Computed values

| compound | symmetry | method | result |
|---|---|---|---|
| cubic elemental manganese | Im3̄m | r2SCAN | average on-site plus induced spin moment μ_s per Mn 3.87 Bohr magnetons |
| cubic Rb₃CrF₆ (rubidium chromium fluoride) | Fm3̄m | r2SCAN+U | average on-site plus induced spin moment μ_s per Cr 3 Bohr magnetons |